First-principles data

According to LDA, delafossite AgAlO₂ (space group #166) (remark: doubtful: it includes the strain energy of another functional's geometry) has a ΔE_f of -2.24 eV atom⁻¹.

At the PBE level, the (100) face of orthorhombic Ni₃Sn (space group #59) (thickness t = 4.2 Å) (remark: doubtful: it includes the strain energy of another functional's geometry) shows a surface formation energy of 1.18 J/m2.

At the PBE level, a slab cut parallel to the (112̄0) plane of MgSnCTe (about 8 Å thick, orientation given in the ordered crystal's axes, with selenium in place of the outermost tellurium) (remark: doubtful: the gap is so narrow that the bands may be crossed or inverted) shows a theoretical electronic band gap of 0.12 eV.

At the r²SCAN level, a sheet of O1-NiO2 (space group P-3m1) (2 layers) shows a CBM depth below vacuum of 7.26 eV.